First-principles data

1. the gas-phase reaction [Bi(OiPr)3]2 → 2 Bi(OiPr)3: a collision-limit estimate on ωB97M(2)//PBE0-D3(BJ) (remark: not checked against measurements) common logarithm of an upper bound on the high-pressure-limit rate constant in s⁻¹ at 200 °C 10.8, common logarithm of an upper bound on the high-pressure-limit rate constant in s⁻¹ at 300 °C 12.4
2. pristine Ru(0001), reaction [C6H6N]* + Ru(cymene)(chd) → [C6H6N]Ru(cymene)* + chd (Ru(cymene)(chd) = (1,3-cyclohexadiene)(p-cymene)ruthenium) at a full inhibitor layer of aniline (bound by aniline → C6H6N* + ½ H2; 1.9 per nm²), less one molecule per cell,, lateral cell area 1.57 nm², under 10 Pa of gas: transition-state theory on rev-vdW-DF2//r2SCAN+rVV10 (remark: not checked against measurements; crowded by its periodic images; from a constrained structure, not a true saddle; the separated products may be too high; with estimated vibrations) log10 of the site-normalized net reaction rate in s⁻¹ at 150 °C, with competing channels neglected -7.5, log10 of the site-normalized net reaction rate in s⁻¹ at 250 °C, with competing channels neglected -3.6, log10 of the site-normalized net reaction rate in s⁻¹ at 350 °C, with competing channels neglected -0.9
3. free-standing HfO2 slab (parent phase: polar orthorhombic Pca21, orientation: (011), cation layers: 4), polar axis ∥ c, adsorbate-free: one-shot HSE06 on r2SCAN+rVV10 orbitals and geometries (remark: this method missed its lab check; it may have no barrier to the lower form; only metastable; the k-mesh can miss a band edge) E_vac − E_VBM(bulk) at the positive polar surface 7.05 eV, bulk-based ionization potential (IP) of the negative polar face 7.73 eV
4. aqueous cleavage of the Si-O bond of Si(OH)2-O in the ring Si(OH)2O(SiH2O) (a cluster model of strained SiO2) by acid hydrolysis with H3O⁺, associative pathway, 3 additional explicit waters, etchant concentration 1 mol/L: LC-ωPBE-D3(BJ)/SMD//B3LYP-D4 (remark: this method missed its lab check; probably too high, as the hydronium must stay beside the bond) ΔG_RC relative to isolated reactants (T = 25 °C) 32.9 kJ mol⁻¹, Gibbs free energy of the first transition state (Si-O bond formation) relative to the separated reactants at 25 °C 52.3 kJ mol⁻¹, G(first intermediate, adduct) − G(separated reactants) at 25 °C 42.4 kJ mol⁻¹, ΔG(separated reactants → TS2) at 25 °C (H transfer) 40.6 kJ mol⁻¹, Gibbs energy ΔG of the 2nd intermediate (addition complex) relative to the infinitely separated reactants at 25 °C 38.2 kJ mol⁻¹, ΔG(separated reactants → TS3, 25 °C) for Si–O cleavage coupled with 3 H transfers 48.3 kJ mol⁻¹
5. amorphous SiO2 with 4.1×10¹⁴ OH/cm², reaction O-H* + O-InMe2* → (O)2InMe* + CH4 (later ligand exchange; following O-H* + InMe3 → O-InMe2* + CH4; the grafted In is bonded to one O of the surface), lateral cell area of 1.45 nm²: ωB97M-V//r2SCAN+rVV10 (remark: r2SCAN+rVV10 missed its lab check on barriers; one patch of a glass that a learned potential made) activation barrier 1.21 eV, activation energy of the reverse reaction starting from the adsorbed products 1.19 eV
6. amorphous Al2O3 with 7.2 OH per nm², reaction OH* + triazole → C2H2N3* + H2O (triazole = 1,2,4-triazole), 1.11 nm² cell: optB88-vdW//r2SCAN+rVV10 (remark: r2SCAN+rVV10 missed its lab check on barriers; a lower path may exist; includes a surface proton's move; one patch of a glass that a learned potential made; other bonds change too; the slab has a lower form) transition-state energy relative to the adsorbed state 1.19 eV
7. underdense amorphous InGaZnO4 of density 5.24 g/cm³, O atom (bonded to 3 In and 1 Zn; to 2 In and 1 Zn without the defect; 2.79 Å from the defect) at interstitial H (charge -1; as H on metal; nearest metals In at 1.8 Å, In at 2.8 Å, Ga at 3.0 Å, Zn at 3.2 Å and In at 3.3 Å): HSE06 on r2SCAN geometries (remark: such values missed their lab check; a learned potential made the glass; usually not the lowest form at this charge; includes a lasting rearrangement of the glass) ¹⁷O NMR quadrupolar coupling parameter C_Q 4.37 MHz
8. otherwise clean Si(001)-2×1, reaction SiHCl* → SiCl* + H* (decomposition of an adsorbed fragment; the group's H moves to a surface Si atom that is two bonds from its site) bridging the two atoms of one dimer (Si and Si), 2.36 nm² cell: r2SCAN+rVV10 (remark: the path was followed in a higher electronic state) bond distance of the new H-Si bond in the product state 1.49 Å
9. Mg at the bcc Mo Σ13 (510)[001] symmetric tilt boundary, solute coverage of one atom per 0.76 nm²: RPBE (remark: the same calculation in r2SCAN missed its lab check) segregation energy at the most stable site, relative to a substitutional site in bulk Mo (negative = favorable segregation) -0.79 eV
10. CH2CCH2* → CH2C* + CH2* on Ni-terminated δ-Ni2Si(100) (lattice parameters b < a < c): harmonic transition-state theory on RPBE//rev-vdW-DF2 log10 of the forward rate coefficient in s⁻¹ at 200 °C 1.5, log10 of the forward rate coefficient in s⁻¹ at 300 °C 3.4, log10 of the forward rate coefficient in s⁻¹ at 400 °C 4.7, log10 of the reverse reaction rate per site in s⁻¹ at unit coverages and 300 °C 7.0, log10 of the fraction of gas-phase collisions with the surface that lead to reaction at 300 °C -6.7
11. aqueous cleavage of the Sn-O bond of Sn(OH)3-OGa(OH)2(H2O) (a cluster model of an oxide of In, Ga, Zn or Sn, such as IGZO or ITO) by H3PO4, 1 M etchant, 3 extra explicit solvent waters, competing path to the lowest found, bond from metal to incoming group forms first: ωB97M-V/SMD//B3LYP-D4 (remark: this method missed its lab check; the metal has fewer neighbors than in many solids, so may react far more easily than its film; the metal may hold too few waters; ωB97M-V's barriers on metals are below measured ones; forms with a further bridge, which can be much lower, were left out) Gibbs free energy barrier at 25 °C (largest rise from the reactants or any preceding minimum) 60.9 kJ mol⁻¹
12. polar orthorhombic zirconium dioxide, phosphorus incorporated on the oxygen sublattice, substitutional site 4a, first coordination shell 3 × Zr and 1 × O, average site-to-neighbour distance 2.23 Å: r2SCAN with HSE06 band edges (remark: the host's gap may be too narrow; this method missed its lab check) charge-state transition level (3+/1+) referenced to the VBM 2.83 eV, charge-state transition level (3+/1+) under the CBM 2.67 eV, charge-state transition level (1+/1-) referenced to the VBM 3.21 eV, charge-state transition level (1+/1-) under the CBM 2.29 eV